Relaxed structures from a DFT study of a regular N atom near the interface of Si4O5N2 on Si(001)

They can include metastable forms and reference structures, such as a clean host or a free molecule. Learned potentials proposed many of the starting structures, and made any amorphous part.

A reaction's end (H7N22O54Si154, charge +1), relaxed in r2SCAN:
237
Lattice="11.5491 0 0 0 11.5491 0 -0.5436 -0.5228 28.8671" pbc="T T T"
O 10.922 7.293 0.149
O 0.401 11.363 0.313
O 3.281 11.353 0.347
Si 2.254 3.825 0.492
Si 10.297 11.408 0.49
Si 9.307 3.843 0.555
O 5.2 6.026 0.59
Si 4.599 7.526 0.641
Si 4.936 11.251 0.621
Si 5.226 3.308 0.805
Si 9.474 7.443 0.985
Si 2.297 7.537 0.992
Si 1.833 11.228 1.132
H 1.971 2.499 1.35
Si 9.535 1.775 1.795
O 5.552 8.073 1.841
Si 5.508 5.239 2.038
Si 9.547 9.569 1.95
Si 5.469 1.467 2.111
Si 1.799 5.534 2.087
Si 9.373 5.513 2.212
Si 5.531 9.665 2.286
Si 1.814 9.325 2.389
Si 1.779 1.496 2.56
Si 7.565 1.719 3.265
Si 11.373 5.532 3.442
Si 7.406 5.602 3.432
Si 7.615 9.646 3.388
Si 11.24 1.831 3.491
Si 3.689 5.548 3.519
Si 11.323 9.426 3.511
Si 3.762 1.71 3.706
Si 3.69 9.55 3.74
Si 7.493 3.643 4.744
Si 7.499 7.608 4.712
Si 7.577 -0.076 4.819
Si 11.35 7.48 4.824
Si 11.343 11.396 4.824
Si 3.699 3.691 4.95
Si 11.364 3.697 4.898
Si 3.702 7.504 4.887
Si 3.652 11.407 5.091
Si 9.4 7.518 6.15
Si 5.65 3.664 6.237
Si 9.397 3.693 6.19
Si 1.733 7.52 6.194
Si 5.645 7.543 6.197
Si 5.671 11.401 6.248
Si 9.453 11.421 6.221
Si 1.74 3.673 6.26
Si 1.665 11.422 6.274
Si 1.706 9.458 7.549
Si 9.435 9.458 7.531
Si 1.72 1.769 7.63
Si 5.624 1.753 7.606
Si 9.449 1.78 7.588
Si 1.739 5.622 7.594
Si 5.648 5.619 7.57
Si 9.409 5.622 7.562
Si 5.62 9.46 7.574
Si 3.678 1.744 8.934
Si 3.695 5.625 8.928
Si 11.348 5.625 8.94
Si 3.646 9.485 8.883
Si 7.535 9.472 8.934
Si 11.354 9.476 8.916
Si 7.532 1.748 8.96
Si 11.36 1.771 8.973
Si 7.528 5.623 8.971
Si -0.177 -0.17 10.323
Si 3.657 -0.177 10.294
Si 7.521 -0.17 10.334
Si -0.178 3.689 10.306
Si 3.682 3.67 10.271
Si 7.518 3.672 10.29
Si -0.177 7.58 10.286
Si 3.657 7.588 10.267
Si 7.528 7.571 10.304
Si 9.434 3.639 11.629
Si 1.768 3.654 11.645
Si 5.593 3.68 11.64
Si 9.462 7.601 11.644
Si 5.577 7.655 11.624
Si 1.761 -0.176 11.696
Si 5.561 -0.166 11.673
Si 9.454 -0.161 11.694
Si 1.745 7.554 11.665
Si 9.478 5.608 12.853
Si 5.532 5.69 12.858
Si 5.559 1.754 13.026
Si 1.752 5.582 12.971
Si 1.744 1.751 13.067
Si 9.441 1.756 13.065
Si 1.802 9.458 13.087
Si 5.611 9.52 13.122
Si 9.446 9.491 13.086
Si 7.511 5.774 14.049
Si -0.216 5.433 14.257
Si 3.689 5.67 14.318
Si -0.186 1.706 14.448
Si 7.477 1.722 14.388
Si 3.67 1.81 14.446
Si -0.153 9.417 14.405
Si 3.709 9.458 14.537
Si 7.552 9.624 14.523
Si 7.323 3.857 15.29
Si -0.128 7.361 15.53
Si 7.523 7.549 15.596
Si -0.184 -0.24 15.813
Si 3.733 -0.102 15.825
Si -0.267 3.61 15.843
Si 3.606 3.806 15.754
Si 3.728 7.473 15.879
Si 7.62 -0.015 16.063
Si 9.063 3.858 16.751
Si 5.618 4.446 16.804
Si 9.482 7.085 16.775
Si 1.678 6.881 16.934
Si 1.745 0.175 17.031
H 1.727 1.674 17.038
Si 5.772 6.799 16.952
Si 1.698 4.374 17.07
Si 5.58 -0.043 17.318
N 9.28 5.429 17.41
Si 9.68 -0.041 17.476
O 8.301 2.759 17.782
O 1.363 7.852 18.23
O 5.362 10.11 18.217
N 5.65 1.345 18.433
O 6.038 3.957 18.351
N 9.771 7.634 18.414
O 10.244 1.12 18.524
O 6.27 6.975 18.511
O 9.47 10.235 18.463
Si 6.899 2.602 18.61
O 1.978 3.713 18.554
Si 9.696 6.006 18.945
Si 1.841 -0.052 19.366
Si 9.382 8.936 19.421
O 11.129 5.438 19.451
N 3.557 -0.103 19.62
O 3.41 8.668 19.567
Si 4.424 9.939 19.558
Si 1.801 8.378 19.689
Si 4.538 1.32 19.793
Si 7.129 7.062 19.886
Si 10.864 1.327 20.029
N 1.042 1.489 19.955
Si 1.92 3.04 20.032
N 7.793 8.664 20.012
O 7.4 2.327 20.115
N 8.478 5.924 20.121
N 1.18 9.993 20.059
N 3.483 2.528 20.571
O 1.352 7.102 20.677
O 7.557 -0.298 20.796
Si 0.443 5.702 20.807
O 10.363 9.028 20.766
O 5.409 9.704 20.82
O 10.595 0.002 20.908
O 10.138 2.512 20.876
H 6.142 6.834 20.942
O 1.322 4.297 20.977
Si 7.015 9.749 21.063
Si 7.045 1.186 21.234
Si -0.113 10.201 21.177
N 5.365 1.156 21.347
Si 9.009 5.649 21.723
N 10.745 5.878 22.017
H 2.893 0.537 22.094
Si 3.879 1.619 22.07
Si 9.247 2.677 22.244
O 8.62 4.162 22.227
O 7.997 1.652 22.455
O 8.105 6.699 22.566
O 7.33 9.286 22.6
O 0.527 10.386 22.671
Si 7.238 7.833 23.309
O 5.648 7.452 23.36
O 10.181 2.449 23.536
O 3.958 2.058 23.644
H 1.313 4.798 23.68
Si 10.966 6.178 23.697
O 10.802 7.761 24.066
Si 1.006 10.908 24.152
H 7.097 4.402 24.304
N 0.874 5.484 24.28
O 3.231 8.114 24.331
O 2.517 -0.058 24.365
O 9.668 5.546 24.459
O 0.06 0.573 24.635
Si 4.711 7.533 24.674
Si 3.589 1.045 24.899
Si 10.477 1.679 24.915
N 7.84 7.766 24.917
N 7.128 4.97 25.14
N 0.88 9.506 25.122
Si 8.398 6.105 25.297
Si 10.907 8.777 25.329
O 4.915 0.273 25.42
O 4.609 6.043 25.354
O 9.787 9.935 25.414
Si 2.198 8.526 25.534
O 9.2 0.939 25.588
N 5.38 8.631 25.821
Si 1.358 5.576 25.928
O 10.973 2.808 25.953
Si 7.063 8.841 26.032
N 7.273 10.562 26.029
O 3.044 1.965 26.121
Si 5.754 5.165 26.13
O 1.813 7.099 26.209
Si 8.901 11.032 26.228
O 2.495 4.501 26.363
Si 5.931 -0.076 26.649
O 10.879 7.954 26.721
O 2.957 9.392 26.66
N 5.129 3.683 26.751
Si 3.439 3.318 26.943
N 8.876 6.168 26.93
N 0.003 5.291 26.968
Si 4.453 9.11 27.166
O 6.495 1.3 27.299
Si -0.419 3.662 27.294
O 6.298 6.041 27.397
Si 10.46 6.543 27.404
O 7.455 8.39 27.553
O 9.244 11.026 27.823
Si 6.102 2.766 27.893
Si 7.63 6.802 27.931
N 5.089 10.55 27.884
O 0.763 2.926 28.126
O 4.374 7.898 28.221
O 9.927 3.598 28.34
O 7.46 3.452 28.441
H 1.209 7.25 28.515
N 3.236 3.07 28.682

A reaction's end (H7N22O54Si154, charge +1), relaxed in r2SCAN:
237
Lattice="11.5491 0 0 0 11.5491 0 -0.5436 -0.5228 28.8671" pbc="T T T"
O 10.918 7.294 0.163
O 0.396 11.373 0.278
O 3.309 11.351 0.303
Si 10.301 11.42 0.482
Si 9.304 3.835 0.57
O 5.16 6.048 0.573
Si 4.571 7.563 0.632
Si 4.949 11.271 0.601
Si 2.139 3.585 0.681
Si 5.005 3.311 1.04
Si 9.477 7.468 1.004
Si 2.27 7.608 0.992
Si 1.846 11.367 1.099
Si 9.554 1.785 1.806
O 5.537 8.082 1.841
Si 5.5 5.325 2.044
Si 1.783 5.557 2.023
Si 9.562 9.595 1.959
Si 5.459 1.423 2.203
Si 1.818 1.831 2.239
Si 9.398 5.527 2.211
Si 5.54 9.68 2.279
Si 1.819 9.441 2.362
Si 7.585 1.737 3.278
Si 11.337 1.861 3.421
Si 7.423 5.612 3.425
Si 11.404 5.571 3.437
Si 7.622 9.664 3.382
Si 3.643 5.57 3.505
Si 11.345 9.466 3.511
Si 3.653 1.725 3.671
Si 3.686 9.582 3.726
Si 7.491 3.659 4.746
Si 7.502 7.625 4.705
Si 7.577 -0.062 4.823
Si 11.353 7.512 4.814
Si 11.356 11.45 4.789
Si 3.693 3.701 4.928
Si 11.373 3.71 4.862
Si 3.698 7.53 4.869
Si 3.627 11.438 5.074
Si 9.407 7.542 6.141
Si 9.471 -0.101 6.198
Si 1.736 3.692 6.245
Si 5.638 3.68 6.225
Si 9.413 3.71 6.171
Si 1.734 7.539 6.186
Si 5.64 7.561 6.182
Si 5.652 11.432 6.228
Si 1.652 -0.113 6.269
Si 9.415 5.639 7.546
Si 1.702 9.474 7.544
Si 9.438 9.485 7.517
Si 1.72 1.787 7.619
Si 5.622 1.772 7.599
Si 9.45 1.799 7.575
Si 1.74 5.637 7.583
Si 5.645 5.636 7.557
Si 5.614 9.485 7.555
Si 3.676 1.758 8.927
Si 7.533 1.765 8.948
Si 3.694 5.639 8.92
Si 11.35 5.639 8.932
Si 3.645 9.499 8.875
Si 7.533 9.494 8.915
Si 11.351 9.487 8.911
Si 11.36 1.786 8.964
Si 7.53 5.637 8.954
Si -0.178 -0.157 10.316
Si 3.657 -0.164 10.287
Si 7.52 -0.155 10.324
Si -0.179 3.702 10.3
Si 3.682 3.683 10.265
Si 7.518 3.688 10.28
Si -0.18 7.591 10.281
Si 3.657 7.6 10.26
Si 7.527 7.588 10.286
Si 9.433 3.649 11.622
Si 1.768 3.663 11.64
Si 5.594 3.69 11.634
Si 9.457 7.61 11.636
Si 5.579 7.664 11.616
Si 1.761 -0.167 11.69
Si 5.561 -0.156 11.667
Si 9.452 -0.151 11.687
Si 1.744 7.564 11.66
Si 9.475 5.617 12.848
Si 5.533 5.699 12.854
Si 5.559 1.762 13.021
Si 1.751 5.591 12.968
Si 1.743 1.759 13.063
Si 9.439 1.764 13.06
Si 1.801 9.466 13.084
Si 5.611 9.527 13.116
Si 9.444 9.499 13.08
Si 7.511 5.777 14.05
Si -0.219 5.439 14.253
Si 3.689 5.676 14.315
Si -0.187 1.71 14.444
Si 7.476 1.727 14.386
Si 3.671 1.815 14.442
Si -0.155 9.422 14.402
Si 3.709 9.463 14.533
Si 7.551 9.628 14.52
Si 7.322 3.86 15.293
Si -0.13 7.366 15.53
Si 7.522 7.552 15.597
Si -0.187 -0.236 15.813
Si 3.734 -0.098 15.823
Si -0.27 3.613 15.839
Si 3.607 3.809 15.752
Si 3.727 7.476 15.878
Si 7.616 -0.013 16.063
Si 9.062 3.857 16.755
Si 5.617 4.445 16.809
Si 9.481 7.086 16.776
Si 1.677 6.879 16.931
Si 1.745 0.177 17.029
H 1.726 1.675 17.045
Si 5.772 6.799 16.953
Si 1.696 4.372 17.068
Si 5.577 -0.043 17.322
N 9.282 5.429 17.412
Si 9.676 -0.042 17.48
O 8.3 2.761 17.791
O 1.361 7.838 18.236
O 5.357 10.108 18.221
N 5.649 1.34 18.446
O 6.035 3.952 18.356
N 9.768 7.632 18.418
O 10.24 1.113 18.536
O 6.271 6.973 18.514
O 9.464 10.234 18.468
Si 6.898 2.599 18.619
O 1.974 3.711 18.555
Si 9.697 6.004 18.946
Si 1.841 -0.058 19.364
Si 9.379 8.933 19.424
O 11.126 5.437 19.462
N 3.555 -0.108 19.631
O 3.408 8.661 19.571
Si 4.421 9.933 19.562
Si 1.799 8.369 19.692
Si 4.536 1.315 19.805
Si 7.13 7.056 19.887
Si 10.864 1.317 20.038
N 1.041 1.483 19.957
Si 1.916 3.035 20.032
N 7.792 8.658 20.02
O 7.397 2.317 20.125
N 8.479 5.918 20.124
N 1.178 9.986 20.054
N 3.478 2.525 20.577
O 1.346 7.098 20.688
O 7.548 -0.307 20.819
Si 0.441 5.694 20.818
O 10.362 9.021 20.769
O 5.403 9.696 20.826
O 10.602 -0.007 20.923
O 10.139 2.499 20.889
H 6.143 6.826 20.943
O 1.32 4.29 20.981
Si 7.008 9.737 21.073
Si 7.04 1.18 21.248
Si -0.109 10.188 21.178
N 5.359 1.159 21.367
Si 9.008 5.63 21.724
N 10.742 5.852 22.035
H 2.889 0.533 22.107
Si 3.867 1.623 22.079
O 8.613 4.146 22.23
Si 9.248 2.665 22.256
O 7.997 1.641 22.469
O 8.095 6.668 22.573
O 7.314 9.258 22.61
O 0.541 10.352 22.671
Si 7.228 7.801 23.309
O 5.638 7.412 23.369
O 10.182 2.45 23.551
O 3.916 2.074 23.656
H 1.279 4.736 23.733
Si 10.954 6.14 23.72
O 10.795 7.726 24.076
Si 1.009 10.878 24.153
H 7.035 4.399 24.35
N 0.857 5.444 24.321
O 3.221 8.096 24.337
O 2.512 -0.069 24.386
O 9.647 5.512 24.479
O 0.057 0.544 24.613
Si 4.703 7.53 24.679
Si 3.574 1.046 24.906
Si 10.502 1.669 24.919
N 7.829 7.728 24.918
N 0.88 9.477 25.127
N 7.105 4.927 25.211
Si 8.386 6.077 25.325
Si 10.91 8.745 25.335
O 4.926 0.277 25.369
O 4.59 6.047 25.388
O 9.798 9.91 25.419
Si 2.195 8.499 25.549
O 9.225 0.931 25.597
N 5.382 8.639 25.81
O 11.048 2.778 25.953
Si 1.341 5.544 25.971
Si 7.069 8.827 26.016
N 7.292 10.544 25.975
O 3.073 1.937 26.175
Si 5.725 5.194 26.183
O 1.818 7.068 26.224
Si 8.917 11.017 26.22
O 2.476 4.467 26.426
Si 5.958 -0.091 26.571
O 10.883 7.915 26.721
O 2.96 9.384 26.657
N 5.089 3.704 26.835
Si 3.387 3.284 27.046
N -0.009 5.25 27.012
N 8.862 6.16 26.954
O 6.604 1.322 27.113
Si 4.463 9.137 27.158
Si -0.423 3.609 27.325
O 6.291 6.06 27.437
Si 10.456 6.516 27.425
O 7.457 8.404 27.543
Si 6.21 2.76 27.696
N 5.112 10.598 27.847
O 9.212 11.012 27.821
Si 7.632 6.825 27.955
O 0.68 2.849 28.226
O 9.796 3.532 28.215
O 4.41 7.941 28.229
H 1.2 7.322 28.506
O 7.342 3.455 28.571
N 3.17 2.999 28.77
H 5.432 2.139 28.864

A reaction's end (H7N22O54Si154, charge +1), relaxed in r2SCAN:
237
Lattice="11.5491 0 0 0 11.5491 0 -0.5436 -0.5228 28.8671" pbc="T T T"
O 10.915 7.292 0.165
O 0.401 11.379 0.294
O 3.313 11.428 0.318
Si 10.302 11.426 0.498
Si 9.306 3.846 0.571
O 4.998 5.971 0.555
Si 4.524 7.529 0.61
Si 4.958 11.233 0.626
Si 2.111 3.612 0.742
Si 5.285 3.244 0.892
Si 9.473 7.461 1.006
Si 2.239 7.642 0.991
Si 1.845 11.388 1.118
Si 9.559 1.791 1.812
O 5.538 8.021 1.791
Si 5.418 5.254 2.025
Si 1.792 5.596 2.046
Si 9.556 9.589 1.958
Si 5.515 1.407 2.176
Si 9.37 5.523 2.219
Si 1.816 1.841 2.274
Si 5.528 9.611 2.269
Si 1.817 9.457 2.378
Si 7.606 1.709 3.289
Si 11.328 1.861 3.437
Si 7.372 5.595 3.394
Si 11.384 5.558 3.435
Si 7.61 9.637 3.376
Si 3.638 5.562 3.533
Si 11.335 9.467 3.514
Si 3.701 1.725 3.643
Si 3.692 9.554 3.733
Si 7.486 3.651 4.735
Si 7.487 7.597 4.696
Si 11.354 7.506 4.811
Si 11.356 11.445 4.798
Si 7.579 11.459 4.824
Si 3.693 3.681 4.932
Si 11.37 3.708 4.873
Si 3.693 7.516 4.89
Si 3.642 11.436 5.051
Si 9.4 7.527 6.13
Si 1.737 3.68 6.248
Si 5.641 3.673 6.225
Si 9.402 3.706 6.169
Si 1.726 7.531 6.195
Si 5.64 7.555 6.19
Si 5.655 11.423 6.227
Si 9.469 11.433 6.202
Si 1.667 11.43 6.257
Si 9.413 5.632 7.546
Si 1.704 9.472 7.541
Si 9.438 9.469 7.514
Si 1.72 1.775 7.618
Si 5.621 1.765 7.598
Si 9.444 1.791 7.571
Si 1.74 5.627 7.586
Si 5.645 5.627 7.56
Si 5.613 9.48 7.558
Si 3.676 1.752 8.926
Si 7.531 1.759 8.949
Si 3.694 5.633 8.922
Si 11.348 5.63 8.931
Si 3.644 9.493 8.876
Si 7.534 9.487 8.915
Si 11.352 9.48 8.908
Si 11.357 1.776 8.959
Si 7.529 5.632 8.956
Si -0.181 -0.164 10.314
Si 3.656 -0.169 10.288
Si 7.52 -0.16 10.324
Si -0.18 3.693 10.297
Si 3.681 3.677 10.265
Si 7.518 3.682 10.281
Si -0.177 7.585 10.279
Si 3.657 7.596 10.26
Si 7.527 7.583 10.288
Si 9.433 3.644 11.622
Si 1.767 3.658 11.639
Si 5.594 3.686 11.634
Si 9.459 7.607 11.634
Si 5.579 7.661 11.616
Si 1.759 -0.171 11.689
Si 5.561 -0.161 11.666
Si 9.452 -0.155 11.687
Si 1.744 7.559 11.66
Si 9.477 5.614 12.846
Si 5.533 5.696 12.853
Si 5.56 1.759 13.02
Si 1.752 5.586 12.966
Si 1.743 1.755 13.062
Si 9.44 1.76 13.06
Si 1.8 9.463 13.083
Si 5.612 9.524 13.116
Si 9.445 9.495 13.08
Si 7.511 5.775 14.047
Si -0.218 5.438 14.252
Si 3.69 5.673 14.314
Si -0.187 1.709 14.444
Si 7.477 1.725 14.386
Si 3.671 1.812 14.441
Si -0.155 9.421 14.403
Si 3.709 9.46 14.532
Si 7.553 9.625 14.52
Si 7.324 3.859 15.29
Si -0.129 7.364 15.53
Si 7.524 7.549 15.595
Si -0.186 -0.236 15.814
Si 3.734 -0.1 15.822
Si -0.266 3.613 15.838
Si 3.609 3.807 15.752
Si 3.729 7.474 15.878
Si 7.62 -0.015 16.061
Si 9.065 3.857 16.751
Si 5.62 4.444 16.807
Si 9.483 7.083 16.776
Si 1.679 6.88 16.932
Si 1.746 0.176 17.029
H 1.729 1.675 17.044
Si 5.774 6.797 16.953
Si 1.699 4.372 17.068
Si 5.581 -0.044 17.316
N 9.283 5.427 17.414
Si 9.679 -0.039 17.482
O 8.305 2.758 17.784
O 1.363 7.841 18.235
O 5.361 10.109 18.217
N 5.654 1.341 18.436
O 6.042 3.952 18.354
N 9.768 7.632 18.417
O 10.241 1.118 18.539
O 6.273 6.972 18.514
O 9.468 10.235 18.468
Si 6.904 2.598 18.613
O 1.976 3.712 18.555
Si 9.697 6.004 18.948
Si 1.843 -0.055 19.364
Si 9.38 8.934 19.423
O 11.127 5.437 19.463
N 3.558 -0.105 19.625
O 3.411 8.664 19.568
Si 4.424 9.936 19.558
Si 1.802 8.372 19.69
Si 4.542 1.317 19.794
Si 7.13 7.058 19.888
Si 10.867 1.322 20.041
N 1.044 1.486 19.959
Si 1.92 3.038 20.032
N 7.794 8.66 20.019
O 7.408 2.317 20.118
N 8.481 5.92 20.127
N 1.181 9.989 20.057
N 3.485 2.526 20.572
O 1.351 7.1 20.686
O 7.558 -0.306 20.815
Si 0.443 5.698 20.816
O 10.364 9.021 20.767
O 5.406 9.702 20.822
O 10.6 -0.005 20.919
O 10.149 2.503 20.902
H 6.144 6.829 20.945
O 1.325 4.294 20.981
Si 7.011 9.741 21.071
Si 7.051 1.182 21.242
Si -0.111 10.191 21.177
N 5.369 1.158 21.352
Si 9.011 5.639 21.729
N 10.747 5.863 22.034
H 2.896 0.534 22.099
Si 3.88 1.619 22.067
O 8.62 4.155 22.236
Si 9.253 2.672 22.266
O 8.002 1.646 22.466
O 8.104 6.683 22.577
O 7.312 9.267 22.609
O 0.532 10.363 22.672
Si 7.231 7.813 23.316
O 5.644 7.414 23.373
O 3.95 2.053 23.649
O 10.178 2.462 23.571
H 1.321 4.801 23.711
Si 10.957 6.162 23.716
O 10.793 7.748 24.07
Si 1.002 10.887 24.152
H 7.05 4.416 24.337
N 0.862 5.467 24.319
O 3.223 8.091 24.341
O 2.516 -0.078 24.368
O 9.658 5.533 24.483
O 0.063 0.559 24.625
Si 4.707 7.52 24.684
Si 3.589 1.023 24.888
Si 10.498 1.677 24.938
N 7.837 7.754 24.924
N 0.874 9.488 25.128
N 7.11 4.961 25.188
Si 8.389 6.096 25.321
Si 10.9 8.76 25.337
O 4.915 0.269 25.423
O 4.598 6.04 25.395
O 9.789 9.925 25.429
Si 2.194 8.514 25.545
O 9.22 0.94 25.611
N 5.381 8.634 25.811
O 11.041 2.776 25.988
Si 1.337 5.573 25.968
Si 7.064 8.841 26.029
N 7.278 10.565 26.023
O 3.041 1.947 26.124
Si 5.743 5.177 26.184
O 1.818 7.09 26.235
Si 8.908 11.03 26.239
O 2.474 4.495 26.44
Si 5.937 -0.081 26.65
O 10.876 7.923 26.719
O 2.958 9.401 26.652
N 5.095 3.698 26.819
Si 3.427 3.305 26.928
N -0.003 5.268 27.008
N 8.861 6.165 26.953
Si 4.453 9.108 27.159
O 6.473 1.31 27.297
Si -0.395 3.628 27.343
Si 10.45 6.524 27.426
O 6.287 6.035 27.459
O 7.442 8.394 27.553
O 9.226 11.021 27.835
Si 6.094 2.761 27.934
N 5.101 10.541 27.881
Si 7.626 6.814 27.959
O 0.742 2.881 28.224
O 4.362 7.877 28.187
O 9.895 3.58 28.318
H 2.995 1.747 28.543
O 7.438 3.462 28.474
H 1.163 7.343 28.508
N 3.174 2.749 28.715

A reaction's end (H7N22O54Si154, charge +1), relaxed in HSE06:
237
Lattice="11.5491 0 0 0 11.5491 0 -0.5436 -0.5228 28.8671" pbc="T T T"
O 10.924 7.282 0.145
O 0.396 11.364 0.341
O 3.277 11.347 0.368
Si 2.255 3.829 0.505
Si 10.295 11.406 0.513
Si 9.308 3.83 0.559
O 5.196 6.032 0.611
Si 4.929 11.247 0.628
Si 4.597 7.53 0.665
Si 5.214 3.315 0.81
Si 9.48 7.439 0.98
Si 2.297 7.532 1.02
Si 1.83 11.227 1.15
H 1.977 2.488 1.348
Si 9.539 1.773 1.814
O 5.549 8.076 1.862
Si 9.551 9.562 1.962
Si 5.466 1.47 2.112
Si 5.504 5.242 2.052
Si 1.806 5.53 2.112
Si 9.377 5.51 2.211
Si 5.529 9.667 2.3
Si 1.812 9.325 2.407
Si 1.783 1.501 2.569
Si 7.563 1.718 3.27
Si 7.41 5.598 3.437
Si 7.617 9.643 3.395
Si 11.242 1.832 3.503
Si 11.372 5.53 3.451
Si 3.692 5.551 3.537
Si 11.322 9.424 3.526
Si 3.768 1.713 3.715
Si 3.69 9.553 3.752
Si 7.495 3.64 4.749
Si 7.501 7.606 4.717
Si 7.578 -0.077 4.824
Si 11.351 7.477 4.833
Si 11.343 11.397 4.831
Si 11.364 3.697 4.908
Si 3.703 7.508 4.898
Si 3.703 3.692 4.961
Si 3.654 11.412 5.1
Si 5.654 3.664 6.245
Si 9.397 3.692 6.196
Si 1.734 7.519 6.2
Si 5.649 7.543 6.202
Si 9.4 7.516 6.155
Si 9.454 11.421 6.225
Si 1.742 3.674 6.266
Si 1.665 11.423 6.278
Si 5.675 11.4 6.252
Si 9.436 9.458 7.533
Si 1.721 1.769 7.634
Si 5.628 1.751 7.61
Si 9.45 1.779 7.591
Si 1.741 5.622 7.599
Si 5.651 5.619 7.574
Si 9.409 5.622 7.565
Si 1.707 9.459 7.551
Si 5.624 9.461 7.578
Si 3.68 1.743 8.934
Si 3.697 5.626 8.93
Si 11.349 5.626 8.941
Si 3.648 9.486 8.883
Si 7.538 9.473 8.936
Si 11.355 9.477 8.916
Si 7.534 1.747 8.962
Si 11.361 1.771 8.975
Si 7.529 5.624 8.974
Si -0.176 -0.17 10.323
Si 3.658 -0.177 10.294
Si 7.523 -0.17 10.336
Si -0.176 3.69 10.305
Si 3.684 3.67 10.268
Si 7.52 3.673 10.288
Si -0.176 7.582 10.284
Si 3.658 7.59 10.265
Si 7.53 7.573 10.305
Si 9.436 3.64 11.625
Si 1.771 3.655 11.641
Si 5.596 3.678 11.635
Si 9.464 7.604 11.642
Si 5.578 7.658 11.621
Si 1.762 -0.175 11.695
Si 5.563 -0.166 11.671
Si 9.456 -0.16 11.693
Si 1.745 7.557 11.662
Si 9.482 5.611 12.846
Si 5.533 5.689 12.847
Si 5.561 1.754 13.021
Si 1.755 5.585 12.965
Si 1.746 1.754 13.062
Si 9.443 1.759 13.06
Si 1.802 9.459 13.085
Si 5.613 9.52 13.12
Si 9.447 9.492 13.084
Si 7.512 5.776 14.034
Si -0.213 5.437 14.25
Si 3.694 5.67 14.306
Si -0.184 1.712 14.441
Si 7.479 1.723 14.381
Si 3.672 1.811 14.437
Si -0.152 9.42 14.402
Si 3.71 9.457 14.531
Si 7.553 9.627 14.519
Si 7.327 3.862 15.277
Si -0.125 7.362 15.527
Si 7.526 7.544 15.581
Si 3.609 3.808 15.741
Si -0.185 -0.232 15.805
Si 3.73 -0.1 15.815
Si -0.266 3.618 15.832
Si 3.736 7.467 15.866
Si 7.616 -0.011 16.056
Si 9.063 3.863 16.742
Si 5.621 4.448 16.787
Si 9.481 7.078 16.766
Si 5.781 6.797 16.943
Si 1.689 6.877 16.92
Si 1.744 0.194 17.017
H 1.726 1.694 17.003
Si 1.701 4.375 17.056
Si 5.572 -0.034 17.311
N 9.285 5.429 17.41
Si 9.679 -0.034 17.469
O 8.292 2.757 17.758
O 1.39 7.842 18.221
O 5.355 10.123 18.209
O 6.035 3.953 18.329
N 5.641 1.353 18.419
N 9.756 7.639 18.399
O 9.468 10.236 18.442
O 10.241 1.118 18.525
O 1.975 3.717 18.541
O 6.285 6.98 18.497
Si 6.894 2.602 18.592
Si 9.692 6.017 18.942
Si 1.842 -0.041 19.352
Si 9.382 8.944 19.407
O 11.123 5.458 19.454
N 3.556 -0.092 19.608
O 3.418 8.679 19.567
Si 4.424 9.953 19.553
Si 1.813 8.381 19.677
Si 4.534 1.331 19.781
N 1.042 1.497 19.939
Si 7.135 7.076 19.876
Si 10.867 1.324 20.025
Si 1.917 3.049 20.019
N 7.797 8.678 20.006
N 1.189 9.998 20.039
O 7.399 2.322 20.093
N 8.48 5.941 20.122
N 3.477 2.533 20.561
O 1.356 7.112 20.669
O 10.374 9.035 20.74
O 7.554 -0.292 20.812
Si 0.443 5.717 20.802
O 5.411 9.719 20.81
O 10.612 -0.003 20.9
O 10.141 2.494 20.888
H 6.142 6.853 20.929
O 1.32 4.309 20.96
Si 7.013 9.755 21.062
Si 7.039 1.196 21.221
Si -0.099 10.197 21.162
N 5.361 1.171 21.328
Si 9.014 5.66 21.722
N 10.748 5.897 22.016
H 2.895 0.534 22.082
Si 3.876 1.621 22.057
Si 9.244 2.677 22.246
O 8.641 4.168 22.214
O 7.978 1.674 22.445
O 8.094 6.695 22.567
O 7.317 9.277 22.594
O 0.54 10.374 22.657
Si 7.225 7.829 23.306
O 5.638 7.45 23.364
O 3.962 2.049 23.632
O 10.155 2.437 23.552
H 1.316 4.818 23.67
Si 10.961 6.186 23.699
O 10.796 7.763 24.079
Si 1.005 10.9 24.14
H 7.097 4.398 24.315
N 0.863 5.482 24.282
O 3.231 8.103 24.341
O 2.507 -0.047 24.357
O 9.659 5.554 24.449
O 0.044 0.553 24.615
Si 4.711 7.527 24.683
Si 3.589 1.044 24.89
Si 10.472 1.661 24.921
N 7.825 7.766 24.914
N 7.13 4.97 25.146
N 0.883 9.5 25.117
Si 8.394 6.112 25.291
Si 10.911 8.774 25.343
O 4.904 0.261 25.42
O 4.62 6.04 25.363
Si 2.196 8.513 25.538
O 9.784 9.92 25.452
O 9.206 0.922 25.61
N 5.373 8.626 25.833
Si 1.35 5.567 25.926
O 10.985 2.779 25.963
Si 7.055 8.839 26.036
N 7.267 10.559 26.045
O 3.057 1.971 26.111
Si 5.761 5.164 26.14
O 1.809 7.087 26.21
Si 8.898 11.021 26.255
O 2.488 4.495 26.361
Si 5.915 -0.084 26.653
O 10.899 7.943 26.728
O 2.95 9.373 26.669
N 5.129 3.687 26.762
Si 3.44 3.32 26.943
N 8.88 6.178 26.921
N -0.005 5.276 26.963
Si 4.446 9.102 27.178
O 6.465 1.296 27.303
Si -0.425 3.648 27.296
O 6.309 6.033 27.409
Si 10.464 6.536 27.402
O 7.452 8.385 27.552
Si 6.09 2.761 27.902
Si 7.638 6.802 27.926
N 5.076 10.545 27.89
O 9.234 11.02 27.85
O 0.747 2.934 28.155
O 4.368 7.904 28.247
O 9.907 3.583 28.325
O 7.449 3.423 28.468
H 1.212 7.226 28.539
N 3.23 3.074 28.682
